Computed values

With optB88-vdW//rev-vdW-DF2, we obtain for CH₂ on the CH₃-modified NiSi₂(111) slab (silicon termination, initial CH₃ surface density 5.2 per nm²) (slab area 1.15 × 10⁻¹⁴ cm² per cell) (remark: the same calculation in rev-vdW-DF2 missed its lab check on clean surfaces) a formation energy (against CH4(g) and H2(g)) of 1.12 eV and a change in adsorption energy from the clean surface (positive if weaker) of 0.07 eV.

With r²SCAN+rVV10//rev-vdW-DF2, we obtain for Ru(CH₃CH(CH₂)CH₃)Cl₃ on Al/Ru-terminated RuAl(110) (remark: the same calculation in rev-vdW-DF2 missed its lab check; the slab's lower magnetic state isn't used) a formation energy (against Ru(s), CH4(g), HCl(g) and H2(g)) of -1.04 eV.

Calculations on an H at an O vacancy site in amorphous In Sn oxide with In and Sn in the atomic ratio 1:1 (mean over sites, Fermi level at the conduction band minimum, against ½O₂ and ½H₂) with r²SCAN (remark: a learned potential made the glass; not checked against measurements) yield a formation energy (charge +1) of 2.71 eV.

Calculations on CH₃CO on Al-terminated NiAl(100) with RPBE//rev-vdW-DF2 (remark: the same calculation in rev-vdW-DF2 missed its lab check) yield a formation energy (against CH4(g), H2O(g) and H2(g)) of 1.24 eV.

Calculations on adsorbed Ir(CH₂CHCH₂)(CO)₂ on Ir(100) with RPBE//rev-vdW-DF2 (remark: the same calculation in rev-vdW-DF2 missed its lab check) yield a formation energy (against Ir(s), CH4(g), H2O(g) and H2(g)) of 5.50 eV.

Calculations on an Al vacancy in the near-interface region of SiO₂ on polar-face Al₀.₂₅Ga₀.₇₅N (3.9 Å into the Al0.25Ga0.75N from interface 2, the N face, (000-1), of Al0.25Ga0.75N against SiO2, at a site bonded to 4 N, Fermi level at the VBM of Al0.25Ga0.75N, against fcc Al) with HISS (remark: one site in one model; not converged with the cell's size; an unsure charge correction; a hybrid's energy for a metal is a doubtful reference; not checked against measurements) yield a formation energy (charge -3) of 16.55 eV.

Calculations on RhCp adsorbed on Rh(100) with rev-vdW-DF2 (remark: this method missed its lab check) yield a formation energy (against Rh(s), CH4(g) and H2(g)) of 4.41 eV.

With HISS, we obtain for a single aluminum vacancy near the interface of fully strained Al₀.₂₅Ga₀.₇₅N on (0001)-oriented GaN (6.1 Å into the Al0.25Ga0.75N from interface 2, the N face, (000-1), of GaN against Al0.25Ga0.75N, at a site bonded to 4 N, Fermi level at the VBM of GaN, against fcc Al) (remark: one site in one model; the defect moves or rebonds away from this site; a hybrid's energy for a metal is a doubtful reference; not checked against measurements) a formation energy (charge +4) of 6.48 eV, a formation energy (charge +3) of 6.87 eV and a formation energy (charge +2) of 8.42 eV.

Calculations on HCO(ads) on Ru(0001) at a preadsorbed hfac coverage of 1.3 nm⁻² (1.59 nm² cell, hfac: hexafluoroacetylacetonate) with rev-vdW-DF2 (remark: this method missed its lab check on clean surfaces) yield a formation energy (against CH4(g), H2O(g) and H2(g)) of 1.13 eV.

With r²SCAN+rVV10//rev-vdW-DF2, we obtain for SiH₃_ad on the NiSi(111) facet terminated by both Ni and Si and already bearing CH₂CHCH₂ at a surface density of 1.7 nm⁻² (slab area 1.16 × 10⁻¹⁴ cm² per cell) (remark: the same calculation in rev-vdW-DF2 missed its lab check on clean surfaces) a formation energy (against SiH4(g) and H2(g)) of -0.96 eV and a change in adsorption energy from the clean surface (positive if weaker) of 0.02 eV.

With optB88-vdW//rev-vdW-DF2, we obtain for AlH₃F on Al-terminated ZrAl₃(110) with the ZrAl₃-type (D0₂₃) structure (remark: the same calculation in rev-vdW-DF2 missed its lab check) a formation energy (against Al(s), HF(g) and H2(g)) of -2.69 eV.

Calculations on Mo(PF₃)₃ adsorbed on the (110) facet of tetragonal-phase MoSi₂ terminated by molybdenum and silicon with optB88-vdW//rev-vdW-DF2 (remark: the same calculation in rev-vdW-DF2 missed its lab check; a ligand is bound by another atom than usual) yield a formation energy (against Mo(s), HF(g), PH3(g) and H2(g)) of -7.99 eV.

With r²SCAN, we obtain for O_i close to the Si(110)–SiO₂ boundary (0.5 Å into the Si from interface 2, bonded to 2 Si at charge 0, Fermi level at the VBM of Si, against O2 molecules) (remark: one site in one model; not checked against measurements) a formation energy (charge 0) of -3.37 eV.

Calculations on a W vacancy near the interface of a-HfO₂ on single-layer WS₂ (3.1 Å into the monolayer WS2 from interface 2, at a site bonded to 6 S, Fermi level at the VBM of monolayer WS2, against bcc W) with HSE06+D3(BJ) (remark: one site in one model; not converged with the cell's size; a broken-symmetry spin state; a hybrid's energy for a metal is a doubtful reference; not checked against measurements) yield a formation energy (charge +4) of 6.28 eV.

Calculations on a N₂ molecule at an interstitial site in amorphous InGaZnO with an In:Ga:Zn ratio of 2:1:2 (at a void-edge site hosting molecular N₂ at q = 0, neither N coordinated to a metal, E_F = E_C, N₂ gas reference) with HSE (remark: a learned potential made the glass; not checked against measurements; without dispersion; one site in one model; includes a lasting rearrangement of the glass) yield a formation energy (charge 0) of 1.47 eV.

Calculations on Ru/Si-terminated CsCl-type RuSi(110) precovered with 7.2 Cl per nm², with SiH₂CH₃ adsorbed (slab area 0.97 × 10⁻¹⁴ cm² per cell) with RPBE//rev-vdW-DF2 (remark: the same calculation in rev-vdW-DF2 missed its lab check on clean surfaces; the surface itself rearranges) yield a formation energy (against CH4(g), SiH4(g) and H2(g)) of 0.53 eV and a change in adsorption energy from the clean surface (positive if weaker) of 0.96 eV.

Calculations on adsorbed CH₃CH(CH₃)O on Pt(111) with RPBE//rev-vdW-DF2 (remark: the same calculation in rev-vdW-DF2 missed its lab check) yield a formation energy (against CH4(g), H2O(g) and H2(g)) of 3.85 eV.

Calculations on cyclo[C(CHC)CHCHCHCH]* on Al-terminated Ni₂Al₃(10-11) with r²SCAN+rVV10//rev-vdW-DF2 (remark: the same calculation in rev-vdW-DF2 missed its lab check) yield a formation energy (against CH4(g) and H2(g)) of 7.64 eV.

Calculations on Ti(CH3CH(CH2)O)(CH3CH(CH3)O) adsorbed on Si/Ti-terminated Ti5Si3(0001) with optB88-vdW//rev-vdW-DF2 (remark: the same calculation in rev-vdW-DF2 missed its lab check; the program warned about an electronic state) yield a formation energy (against Ti(s), CH4(g), H2O(g) and H2(g)) of -0.84 eV.

With HSE, we obtain for interstitial C near the interface of SiO2 on 4H-SiC(11-20) (0.7 Å into the 4H-SiC from interface 2, bonded to 1 C + 3 Si at charge +2, bonded to 1 C + 3 Si at charge -2, Fermi level at the VBM of 4H-SiC, against graphite) (remark: one site in one model; its depth differs with its charge; not checked against measurements) a formation energy (charge +1) of 0.45 eV.

With rev-vdW-DF2, we obtain for Co(CH₃N(CH₃)CH₂CHN(CH₃)CH₃)Cl₂(ads) on CoSi₂(110) terminated by a mixed Co/Si layer (remark: this method missed its lab check; some starts fell apart, so it may be short-lived) a formation energy (against Co(s), CH4(g), NH3(g), HCl(g) and H2(g)) of 2.97 eV.

With r²SCAN, we obtain for Fe-on-Ga substitutional defect near the amorphous Al₂O₃/amorphous InGa₃Zn₂O₈ heterointerface (0.4 Å into the amorphous InGa3Zn2O8 from interface 1, at a site bonded to 4 O, Fermi level at the VBM of amorphous InGa3Zn2O8, against bcc Fe and α-Ga) (remark: one site in one model; includes a wider rearrangement of the stack; not converged with the cell's size; an unsure charge correction; not checked against measurements) a formation energy (charge +3) of -1.28 eV, a formation energy (charge +2) of -0.93 eV and a formation energy (charge +1) of -0.12 eV.

With HSE, we obtain for interstitial Zn near the interface of amorphous SiO2 on amorphous InGaZnO4 (model 2) (3.9 Å into the amorphous SiO2 from interface 2, bonded to 3 O at charge +2, unbonded at charge 0, Fermi level at the VBM of amorphous InGaZnO4, against hcp Zn) (remark: one site in one model; a hybrid's energy for a metal is a doubtful reference; not checked against measurements) a formation energy (charge +1) of -1.79 eV and a formation energy (charge 0) of 1.65 eV.

Calculations on SiBr₃ on Si-terminated Mo₅Si₃(110) with r²SCAN+rVV10//rev-vdW-DF2 (remark: the same calculation in rev-vdW-DF2 missed its lab check) yield a formation energy (against HBr(g), SiH4(g) and H2(g)) of -3.56 eV.